compound; system; functional; remark; result
an isolated pair of neutral Mn and W atoms; lowest electronic state found, spin-unrestricted; scalar-relativistic r2SCAN; -; "net number of unpaired spins (1.3 Å apart) 1; net number of unpaired spins (1.4 Å apart) 1; net number of unpaired spins (1.5 Å apart) 1; net number of unpaired spins (1.6 Å apart) 1"
an isolated pair of neutral Ti atoms; lowest electronic state found, spin-unrestricted; scalar-relativistic CCSD(T); "less sure, as one determinant describes the pair poorly; unlike r2SCAN's"; net number of unpaired spins (1.5 Å apart) 2
pair of neutral C and Lu atoms in vacuum; lowest-energy spin-unrestricted solution found; scalar-relativistic r2SCAN; -; "net number of unpaired spins (0.6 Å apart) 1; net number of unpaired spins (0.7 Å apart) 1; net number of unpaired spins (0.8 Å apart) 1; net number of unpaired spins (0.9 Å apart) 1; net number of unpaired spins (1 Å apart) 1; net number of unpaired spins (1.1 Å apart) 1"
pair of neutral Ni and Pb atoms in vacuum; lowest-energy spin-unrestricted solution found; scalar-relativistic r2SCAN; -; "net number of unpaired spins (0.8 Å apart) 2; net number of unpaired spins (0.9 Å apart) 2; net number of unpaired spins (1 Å apart) 2; net number of unpaired spins (1.1 Å apart) 2; net number of unpaired spins (1.2 Å apart) 2; net number of unpaired spins (1.3 Å apart) 2"